LDA predicts that a freestanding sheet of MnFeSSe (uniaxially strained in-plane by +1.2%, normal to a shortest lattice vector) (remark: doubtful) has a magnetic moment of 0.3 μB/atom. PBEsol gives MnFeAs (P-62m) (+1% biaxial strain in the (0001) plane) a magnetic moment of 1.4 μB/atom. r2SCAN predicts that RuCu3 (No. 225) has a magnetic moment of 0.4 μB/atom. LDA (VWN) gives TiMoCo4 (No. 216) a magnetic moment of 0.0 μB/atom. In the lab, LaCoO3 (phase not stated) shows a saturation moment per atom of 0.14 μB (epitaxial film under tensile strain). PBE predicts that rhombohedral perovskite lanthanum cobaltate has a magnetic moment of 0.3 μB/atom. LDA gives ordered Mn2Ga0.5Al0.5B2 (No. 12) ((010)-plane biaxial strain: +1.5%) a magnetic moment of 0.1 μB/atom. PBE predicts that VWSe2Te2 (No. 156) (at the lattice parameters of NbWSe2Te2) has a magnetic moment of 0.2 μB/atom. r2SCAN gives SrMn2As2 (No. 164) a magnetic moment of 0.0 μB/atom.